formula	symmetry	theory	ρ_calc [g/cm³]	decomposition energy ΔEd (compound minus competing phases) [meV/atom]
Ba2MnO3	C2/c	r2SCAN+U	5.86	-20